{"formula": "Cu2CdSnTe4(001)/CdZnTe2(001) [zincblende (100)] junction", "xc": "r2SCAN+rVV10", "W_sep [J m-2]": 0.804, "shortest nearest-neighbour distance across the interface [Å]": 2.57, "interface dipole Δ [eV]": -0.441}
{"formula": "BAs(110)/PbClF(001) heterojunction", "xc": "r2SCAN+rVV10 with HSE06 band edges", "ΔEv (BAs relative to PbClF) [eV]": 3.29, "ΔEc (BAs relative to PbClF) [eV]": 0.756}
{"formula": "I-42m Cu2ZnGeS4(110) on P42/nmc ZrO2(100), fit 3", "xc": "r2SCAN+rVV10", "W_sep [J m-2]": 0.836, "shortest nearest-neighbour distance across the interface [Å]": 1.96, "interface dipole Δ [eV]": 1.10}
{"formula": "scandium orthoaluminate perovskite", "sg": "Pnma", "xc": "r²SCAN", "magnetic moment [μ_B/atom]": 0.00}
{"formula": "ZnO(10−10)/Cu3Au(111) interface", "xc": "r2SCAN+rVV10 with HSE06 band edges", "Schottky barrier height for electrons [eV]": 0.347}
{"formula": "film of In(101) on InGaAs2(112) [zincblende (110)]", "xc": "r2SCAN+rVV10 with HSE06 band edges", "remark": "this method failed a lab check: a barrier's change between two metals on one substrate", "Schottky barrier height for electrons [eV]": 0.191, "Schottky barrier height for holes [eV]": 0.368}
{"formula": "La0.5Y0.5Al0.75Sc0.25O3–KTaO3 heterointerface on SrTiO3(001)", "xc": "a dielectric-dependent hybrid + SOC", "remark": "this method failed a lab check: barrier for electrons", "ΔEc (KTaO3 relative to La0.5Y0.5Al0.75Sc0.25O3) [eV]": -3.10}
{"formula": "BeSe(110)/Mg2Si(110) junction", "xc": "r2SCAN+rVV10", "W_sep [J m-2]": 0.454, "shortest nearest-neighbour distance across the interface [Å]": 2.41, "interface dipole Δ [eV]": 0.749}
{"formula": "trigonal Pr2O3(0001)/cubic ZnS(111)A junction", "xc": "r2SCAN+rVV10", "W_sep [J m-2]": 1.14, "shortest nearest-neighbour distance across the interface [Å]": 2.05, "interface dipole Δ [eV]": -0.715}
{"formula": "TiTe2(0001)/YPtSb(110) junction", "xc": "r2SCAN+rVV10", "shortest nearest-neighbour distance across the interface [Å]": 2.71, "interface dipole Δ [eV]": 1.21}
{"formula": "Fddd Sc2Se3(001) on Fd-3m Si(111), fit 3", "xc": "r2SCAN+rVV10 with HSE06 band edges", "ΔEv (Sc2Se3 relative to Si) [eV]": -0.250, "ΔEc (Sc2Se3 relative to Si) [eV]": -0.117}
{"formula": "TiN(100)/BaTe3(001) junction, coincidence cell 2", "xc": "r2SCAN+rVV10", "remark": "this method failed a lab check: work of separation", "W_sep [J m-2]": 0.739}
{"formula": "Mg(0001)/Zr(0001) junction", "xc": "r2SCAN+rVV10", "W_sep [J m-2]": 2.26, "shortest nearest-neighbour distance across the interface [Å]": 2.96, "work function of Mg minus that of Zr [eV]": -0.538}
{"formula": "P213 PtAl(100) on Pm-3m FeNi3(100)", "xc": "r2SCAN+rVV10", "W_sep [J m-2]": 3.84, "shortest nearest-neighbour distance across the interface [Å]": 2.35, "work function of PtAl minus that of FeNi3 [eV]": -0.164}
{"formula": "LiYF4(112)/TiN(001) interface", "xc": "r2SCAN+rVV10", "remark": "this method failed a lab check: a work of adhesion's change between two substrates", "W_sep [J m-2]": 0.640, "work of adhesion (limited to the metal's work of cohesion) [J m-2]": 0.643, "contact angle θ [deg]": 130}
{"formula": "PbRe2O6", "sg": "R-3m", "xc": "r²SCAN", "mass per unit volume [g cm⁻³]": 9.56, "formation energy with respect to competing phases [meV atom⁻¹]": 12, "cohesive energy per atom [eV atom⁻¹]": 5.51, "total density of states (TDOS) at EF [per eV per atom]": 0.26}
{"formula": "Cmc21 Cs2Se3(010) on Fd-3m Si(100)", "xc": "r2SCAN+rVV10", "shortest nearest-neighbour distance across the interface [Å]": 2.25, "interface dipole Δ [eV]": -2.73}
{"formula": "InGaAs2(001)–Er3Si5 interface", "xc": "r²SCAN", "specific interface energy γi [J m-2]": 0.0594}
{"formula": "MgI2/ZrS3 heterobilayer", "xc": "r2SCAN+rVV10 with HSE06 band edges", "ΔEc (MgI2 relative to ZrS3) [eV]": 2.11}
{"formula": "GaAs(110)–Ag interface", "observed": "Ag on GaAs: Schottky barrier for electrons 0.9 eV (single crystal, (100) face, n-type, clean surface, I/V), Schottky barrier for holes 0.63 eV (300 K)", "xc": "r2SCAN with HSE06 band edges", "remark": "this method failed a lab check: a barrier's change between two contacts on one III–V crystal; this method failed a lab check: a barrier's change between two nitrides or other such compounds on Si or Ge", "Schottky barrier height for electrons [eV]": 0.726, "Schottky barrier height for holes [eV]": 0.500}
{"formula": "LaB6(111)/BaNbO3(111) junction", "xc": "r2SCAN+rVV10", "W_sep [J m-2]": 3.04, "shortest nearest-neighbour distance across the interface [Å]": 2.42, "work function of LaB6 minus that of BaNbO3 [eV]": -0.158}
{"formula": "film of CoSn(0001) on WSe2(0001)", "xc": "r2SCAN+rVV10 with HSE06 band edges", "remark": "this method failed a lab check: a barrier's change between two metals on one substrate", "Schottky barrier height for electrons [eV]": 0.545, "Schottky barrier height for holes [eV]": 0.870}
{"formula": "In(110)/CrSb(10-10) junction", "xc": "r2SCAN+rVV10", "W_sep [J m-2]": 1.43, "shortest nearest-neighbour distance across the interface [Å]": 2.79, "work function of In minus that of CrSb [eV]": -0.875}
{"formula": "InP0.4375As0.5625–In0.5625Al0.4375As0.125P0.875 heterointerface on InP(110)", "xc": "HSE06 + SOC", "ΔEc (In0.5625Al0.4375As0.125P0.875 relative to InP0.4375As0.5625) [eV]": 0.535, "ΔEv (InP0.4375As0.5625 relative to In0.5625Al0.4375As0.125P0.875) [eV]": 0.417, "computed energy gap of InP0.4375As0.5625 [eV]": 0.791, "computed energy gap of In0.5625Al0.4375As0.125P0.875 [eV]": 1.74}